Task: estimate the DFT-HSE06 result for an aluminum atom occupying a germanium lattice site in Cu2CdGeSe2S2 in C2, monoclinic.
Answer: acceptor level (0/-) above E_v 0.05 eV and acceptor level (0/-) below E_c 1.15 eV

Task: estimate the DFT-r2SCAN result for the (110) facet of Sr3Zr2O7 in I4/mmm, tetragonal (terminated by a half layer of O, with Sr3Zr2O3 beneath).
Answer: calculated E_g,surf 3.79 eV